Formula	Case	Theory	Remark	Highest zone-center phonon [cm-1]
ordered W$_{0.5}$Mo$_{0.5}$S$_{2}$	2D form, on the lattice of WMoSe4	PBEsol	without LO-TO splitting	438